Simulation summary

Task: estimate the r2SCAN on r2SCAN+rVV10 geometries result for a surface Ir atom (bonded to 9 Ir, and to Ge of the adsorbate; level with the adsorbate-free surface's top heavy atom) beside intact adsorbed GeCl4 on clean Ir(111) surface (at a coverage of 0.98/nm²) (remark: partly dissociated, with a bond stretched by over 18%; at best metastable, as a reacted form is lower).
Answer: Bader charge of Ir (ground state) -0.18 e and Bader charge of Ir (with the core hole, counting its charge) -0.33 e

Q: What does r²SCAN give for iridium interstitial in amorphous WO3 (total charge +3, sample mean over the set of cells) (remark: a learned potential made the glass)?
A: The Bader charge of Ir (at the start of migration) is 1.68 e, the net spin moment (at the start of migration) is 1 μB, the distance from Ir to its nearest atom (at the start of migration) is 1.92 Å and the strain energy of the glass (at the start of migration) is 4.02 eV.

Task: estimate the r²SCAN result for an extra Ir atom in densified amorphous SiO2 (charge 0, mean over cells) (remark: the glass is a bond-switching model).
Answer: Bader charge of Ir (at the transition state of migration) -0.07 e, net spin moment (at the transition state of migration) 1 μB, distance from Ir to its nearest atom (at the transition state of migration) 2.06 Å and strain energy of the glass (at the transition state of migration) 3.68 eV

Q: What does r²SCAN give for iridium interstitial in amorphous GeO2 (charge state q = -1, lowest-energy site per supercell, averaged over supercells) (remark: a learned potential made the glass)?
A: The Bader charge of Ir is 0.33 e and the net spin moment is 0.0 μB.